Computed values

At the r2SCAN+rVV10 level, an N atom (bonded to 3 F, and to Ti of the surface) of intact adsorbed NF3 on TiO$_{2}$(101) (anatase, clean surface) (adsorbed at an areal density of 0.86/nm²) (remark: at best metastable, as a reacted form is lower) shows a shortest N–F bond length of 1.36 angstrom, a largest bond length d(N–F) of 1.37 angstrom, an adsorbate–surface N–Ti bond length of 2.52 angstrom and a z − z(top heavy atom of the adsorbate-free surface) of 1.6 angstrom.